Simulation summary

beta-Si3N4, S atom occupying a N lattice site (site 1 of 2), site fraction 1/24 / r2SCAN+rVV10 (remark: doubtful: it includes the strain energy of another functional's geometry) / substitution energy: 5.98 eV
paraelectric SbSI, Si atom occupying a Sb lattice site, site fraction 1/8 / rev-vdW-DF2 / substitution energy: 0.76 eV